formula	space group	system	theory	calculated Eg [eV]	measured
Ga₂TeSe	-	atomically thin sheet, parallel bilayer, Te-on-Ga stacking	DFT-PBE	0.92	-
K₂TaNbO₆	Fm-3m, no. 225	(1+1) SL	GLLB-SC	3.90	KTa0.5Nb0.5O3 (alloy): band gap 3.6 eV